Calculated properties

We ran DD-PBE0 on HSE06 geometries on Al on C's site next to interstitial C in C (Fd-3m) (charge 0, spin 1/2, about C1 symmetry, nucleus: C with 4 C at 1.49 to 1.55 Å, 2.24 Å from the atom with the most spin) and found that its isotropic ¹³C hyperfine coupling constant is 33.2 MHz, its anisotropic ¹³C HFC A_aniso (A∥ = A_iso + 2A_aniso) is 3.91 MHz and its Voronoi spin population of the atom is 0.030 electrons. We ran DD-PBE0 on HSE06 geometries on Si-site vanadium in 4H-silicon carbide (P63mc) (4H polytype, charge 0, spin 1/2, on the quasi-cubic site of Si, about Cs symmetry, nucleus: C with 3 Si at 1.86 to 1.89 Å and 1 V at 1.95 Å, 1.95 Å from the atom with the most spin, mean of 3 alike) and found that its isotropic ¹³C hyperfine coupling constant is -16.2 MHz, its anisotropic ¹³C HFC A_aniso (A∥ = A_iso + 2A_aniso) is 0.84 MHz and its Voronoi spin population of the atom is -0.012 electrons.